{"formula": "Ti3NiSi4", "sg": "Pm", "case": "-3% biaxial strain in the (100) plane", "xc": "MACE-MPA-0 (machine-learned potential)", "strain energy E_s [meV/atom]": 15.96, "average of the two in-plane principal stresses (tension taken as positive) [GPa]": -6.062}
{"formula": "ordered InGa0.5Al0.5O3", "sg": "P-6m2", "case": "uniaxial strain ε = +2.25% along [0001]", "xc": "DFT (PBE)", "strain energy E_s [meV/atom]": 3.646, "σ (uniaxial, tension positive) [GPa]": 4.446}
{"formula": "ordered Ga0.5Al0.5P", "sg": "P-4m2", "case": "uniaxial strain ε = +1.5% along [100]", "xc": "rev-vdW-DF2", "strain energy E_s [meV/atom]": 1.871, "σ (uniaxial, tension positive) [GPa]": 1.883}
{"formula": "ordered AlP0.5As0.5", "sg": "P3m1", "case": "ε_biax = +3% in the (0001) plane", "xc": "DFT (PBEsol)", "strain energy E_s [meV/atom]": 20.05, "average of the two in-plane principal stresses (tension taken as positive) [GPa]": 4.762}
{"formula": "monoclinic Ga2O3", "case": "ε_biax = +0.75% in the (010) plane", "xc": "DFT (PBEsol)", "strain energy E_s [meV/atom]": 1.150, "average of the two in-plane principal stresses (tension taken as positive) [GPa]": 2.567}
{"formula": "Hg2ZnTe3", "sg": "C2", "case": "uniaxial strain ε = +0.5% along [100]", "xc": "DFT (PBE)", "strain energy E_s [meV/atom]": 0.073, "σ (uniaxial, tension positive) [GPa]": 0.145}
{"formula": "Mn3Fe2RuAs3", "sg": "Amm2", "case": "uniaxial strain ε = -0.8% along [100]", "xc": "PET-OMat-S (machine-learned potential)", "strain energy E_s [meV/atom]": 0.259, "σ (uniaxial, tension positive) [GPa]": -0.691}
{"formula": "Pb3ZrSn2O9", "sg": "Pmm2", "case": "+1% biaxial strain in the (001) plane, other dimensions held", "xc": "DFT (r2SCAN)", "strain energy E_s [meV/atom]": 2.974, "average of the two in-plane principal stresses (tension taken as positive) [GPa]": 3.303}
{"formula": "ordered In1.5Ga0.5O3", "sg": "R3", "case": "-2.4% (0001) biaxial strain, out-of-plane dimension fixed", "xc": "DFT (PBEsol)", "strain energy E_s [meV/atom]": 22.28, "average of the two in-plane principal stresses (tension taken as positive) [GPa]": -12.47}
{"formula": "ordered In0.5Ga0.5Se0.5Te0.5", "sg": "R3m", "case": "+1.5% (0001) biaxial strain, out-of-plane dimension fixed", "xc": "PBE+D3(BJ)", "strain energy E_s [meV/atom]": 3.041, "average of the two in-plane principal stresses (tension taken as positive) [GPa]": 1.140}
{"formula": "ordered K0.5Li0.5NbO3", "sg": "C2", "case": "ε_biax = +1.6% in the (001) plane", "xc": "DFT (PBEsol)", "strain energy E_s [meV/atom]": 4.158, "average of the two in-plane principal stresses (tension taken as positive) [GPa]": 3.384}
{"formula": "CuCo7", "sg": "P4/mmm", "case": "ε_biax = -0.5% in the (001) plane", "xc": "MEAM (force field)", "strain energy E_s [meV/atom]": 0.448, "average of the two in-plane principal stresses (tension taken as positive) [GPa]": -1.294}
{"formula": "ordered Hg0.5Mg0.5Se0.5Te0.5", "sg": "R3m", "case": "under +2.25% shear between [11-20] and [0001]", "xc": "DFT (LDA)", "strain energy E_s [meV/atom]": 0.454, "shear stress component [GPa]": 0.221}
{"formula": "ordered Cs0.75Rb0.25Cl0.25I0.75", "sg": "R-3m", "case": "ε_biax = +2% in the (10-10) plane", "xc": "MACE-MPA-0 (machine-learned potential)", "strain energy E_s [meV/atom]": 2.090, "average of the two in-plane principal stresses (tension taken as positive) [GPa]": 0.352}
{"formula": "MgCo3O4", "sg": "P2/m", "case": "uniaxial strain ε = -1.2% along [010]", "xc": "PET-OMat-S (machine-learned potential)", "remark": "doubtful", "strain energy E_s [meV/atom]": 0.955, "σ (uniaxial, tension positive) [GPa]": -2.624}
{"formula": "cubic BP", "case": "uniaxial strain ε = +1.5% along [111]", "xc": "DFT (r2SCAN)", "strain energy E_s [meV/atom]": 3.406, "σ (uniaxial, tension positive) [GPa]": 6.168}
{"formula": "SnGe6Si", "sg": "P3m1", "case": "+1.5% uniaxial strain along [0001]", "xc": "GFN1-xTB (tight binding)", "strain energy E_s [meV/atom]": 1.802, "σ (uniaxial, tension positive) [GPa]": 1.533}
{"formula": "ordered WS1.75Se0.25", "sg": "P3m1", "case": "ε_biax = +1% in the (0001) plane", "xc": "PET-MAD-S 1.6+D3(BJ) (machine-learned potential)", "strain energy E_s [meV/atom]": 3.555, "average of the two in-plane principal stresses (tension taken as positive) [GPa]": 3.106}
{"formula": "moissanite-6H (SiC)", "case": "ε_biax = -0.8% in the (0001) plane", "xc": "PET-OMAD-S (machine-learned potential)", "strain energy E_s [meV/atom]": 2.415, "average of the two in-plane principal stresses (tension taken as positive) [GPa]": -4.724}
{"formula": "Na2SrSnO4", "sg": "P-6m2", "case": "uniaxial strain ε = +0.8% along [0001]", "xc": "DFT (PBE)", "strain energy E_s [meV/atom]": 0.302, "σ (uniaxial, tension positive) [GPa]": 0.910}
{"formula": "Al4PAs3", "sg": "Pmm2", "case": "+2.25% biaxial strain in the (001) plane, other dimensions held", "xc": "GFN1-xTB (tight binding)", "strain energy E_s [meV/atom]": 9.510, "average of the two in-plane principal stresses (tension taken as positive) [GPa]": 2.979}
{"formula": "AuO2", "sg": "Cmcm", "case": "+3% (001) biaxial strain, out-of-plane dimension fixed", "xc": "DFT (LDA)", "remark": "doubtful: it relaxed to a cell whose proportions differ from the given one's by over 8%", "strain energy E_s [meV/atom]": 19.35, "average of the two in-plane principal stresses (tension taken as positive) [GPa]": 8.333}
{"formula": "FeCoNi2", "sg": "Pmm2", "case": "ε_biax = +1.6% in the (010) plane", "xc": "PET-OMat-S (machine-learned potential)", "strain energy E_s [meV/atom]": 3.966, "average of the two in-plane principal stresses (tension taken as positive) [GPa]": 3.430}
{"formula": "Sn4S2SeTe", "sg": "C2/m", "case": "+1% biaxial strain in the (100) plane", "xc": "DFT (r2SCAN)", "strain energy E_s [meV/atom]": 1.193, "average of the two in-plane principal stresses (tension taken as positive) [GPa]": 0.727}
{"formula": "Hf4ZrC5", "sg": "R-3m", "case": "-2.25% biaxial strain in the (0001) plane, other dimensions held", "xc": "PET-OMAD-S (machine-learned potential)", "strain energy E_s [meV/atom]": 21.70, "average of the two in-plane principal stresses (tension taken as positive) [GPa]": -13.34}
{"formula": "ordered Hg0.5Cd0.5Se0.5Te0.5", "sg": "Pmm2", "case": "ε_biax = -4.5% in the (010) plane", "xc": "Stillinger-Weber (force field)", "strain energy E_s [meV/atom]": 32.48, "average of the two in-plane principal stresses (tension taken as positive) [GPa]": -3.764}
{"formula": "GeSi2O6", "sg": "C222", "case": "+1.5% biaxial strain in the (001) plane", "xc": "DFT (PBE)", "strain energy E_s [meV/atom]": 2.326, "average of the two in-plane principal stresses (tension taken as positive) [GPa]": 1.763}
{"formula": "Föppl-structure LiO", "case": "uniaxial strain ε = +1% along [11-20]", "xc": "PET-MAD-S 1.6 (machine-learned potential)", "strain energy E_s [meV/atom]": 0.423, "σ (uniaxial, tension positive) [GPa]": 1.711}
{"formula": "Ta3NbO10", "sg": "Pm", "case": "+0.5% uniaxial strain along [010]", "xc": "MACE-MPA-0 (machine-learned potential)", "remark": "doubtful", "strain energy E_s [meV/atom]": 0.681, "σ (uniaxial, tension positive) [GPa]": 3.037}
{"formula": "Ge3Sn", "sg": "R3m", "case": "+1.5% uniaxial strain along [11-20]", "xc": "SevenNet-l3i5 (machine-learned potential)", "strain energy E_s [meV/atom]": 0.945, "σ (uniaxial, tension positive) [GPa]": 0.757}
{"formula": "HfNi2Si2", "sg": "I4/mmm", "case": "ε_biax = +0.8% in the (001) plane", "xc": "PET-OMat-S (machine-learned potential)", "strain energy E_s [meV/atom]": 0.713, "average of the two in-plane principal stresses (tension taken as positive) [GPa]": 1.041}
{"formula": "Zr6MnTe2", "sg": "P-62m", "case": "ε_biax = +1.5% in the (10-10) plane", "xc": "PET-OMat-S (machine-learned potential)", "strain energy E_s [meV/atom]": 4.328, "average of the two in-plane principal stresses (tension taken as positive) [GPa]": 2.108}